Computed values

The (101̄) facet of triclinic C₂₂H₄O₂F₈ (P1̄, no. 2) was studied in r2SCAN+rVV10, where its surface formation energy equals 0.1 J/m².
Within r2SCAN+rVV10, the (100) facet of monoclinic P3 Sb1 Sn2 Zn2 (C2, no. 5) is found to have a surface formation energy of 0.8 J/m².
Within r2SCAN, the (112̄0) facet of hexagonal Ag1 Bi3 Hf5 (P6₃/mcm, no. 193) (remark: perhaps lowered by a distortion) is found to have a surface formation energy of 1.1 J/m².
Within r2SCAN, the (112̄3) facet of C14 TbMg₂ is found to have a surface formation energy of 1.0 J/m².
Within r2SCAN, the (001) facet of tetragonal N2 Te1 Th2 (I4/mmm, no. 139) (remark: may be polar) is found to have a surface formation energy of 1.6 J/m².
Within r2SCAN, the (011̄2) facet of rhombohedral F6 Pb1 Zn1 (R3̄, no. 148) (remark: may be polar) is found to have a surface formation energy of 1.1 J/m².
Within r2SCAN+rVV10, the (011) facet of orthorhombic O9 Re2 V1 (Cmc2₁, no. 36) (remark: may be polar) is found to have a surface formation energy of 0.3 J/m².
Within r2SCAN, the (001) facet of tetragonal Mg1 Mo1 Sc1 (P4/nmm, no. 129) is found to have a surface formation energy of 0.8 J/m².
Within LDA, the (202̄1) facet of hexagonal C2 Rh1 Ti3 (P6₃/mmc, no. 194) is found to have a surface formation energy of 2.6 J/m².
The (101̄2) facet of trigonal Ba2 C3 Mg1 O9 (P31c, no. 159) was studied in r2SCAN (remark: perhaps lowered by a distortion), where its surface formation energy equals 0.6 J/m².
The (110) facet of orthorhombic Al2 Ge1 N4 Zn1 (Pmn2₁, no. 31) was studied in r2SCAN, where its surface formation energy equals 2.0 J/m².
Within r2SCAN, the (022̄1) facet of trigonal Ca2 Pt12 Si7 (P3̄, no. 147) is found to have a surface formation energy of 1.3 J/m².